DFT results

Task: estimate the DD-PBE0 on HSE06 geometries result for the O_i–Pt_Si center in diamond cubic Si (charge -1, spin 1/2, about Cs symmetry, nucleus: Si with 4 Si at 2.35 to 2.37 Å, 3.81 Å from the atom with the most spin, mean of 2 alike) (remark: sensitive to the k-mesh).
Answer: integrated spin magnetization in the atom's Voronoi volume 0.041 electrons